Computed values

r2SCAN+rVV10 run on a shorted capacitor of polar (Pca21) HfO2 (111) between Si-ended CoSi2(111) electrodes, 6 cation planes thick, fluorite-type CoSi2 strained to fit the film, abrupt single-domain model, polarization counted from cubic fluorite, at the interface that the polarization points toward (remark: not checked against measurements; the electrode is strained by up to 5.3%) finished: number of contacts from film O to electrode Si, normalized by interface area = 2.2 per nm², minimum d(O–Si) across the interface (film O, electrode Si) = 1.71 Å, mean separation of film O and electrode Si atoms in contact across the interface = 1.71 Å, number of contacts from film Hf to electrode Si, normalized by interface area = 17.8 per nm², minimum d(Hf–Si) across the interface (film Hf, electrode Si) = 3.05 Å, mean separation of film Hf and electrode Si atoms in contact across the interface = 3.27 Å